DFT results

Formula; Symmetry; Case; Functional; Remark; Result
ZrMnGe2(100) surface; No. 129; 11.2 Å thick film; r2SCAN+rVV10; doubtful; spin polarization near EF -2.12 %
Sr2TiO3F2; P4/nmm; (100) surface, 5.6 Å film; HSE12s; -; calculated minimum direct band gap 5.057 eV
HfRhPdSn(110) surface; No. 216; 9.2 Å thick film; PET-OMAD-S (machine-learned potential); -; surface energy 1.25 J/m^2
Nb2RuB2; No. 128; boron-site carbon, site fraction 1/16; DFT (r2SCAN); -; ΔE_sub 1.42 eV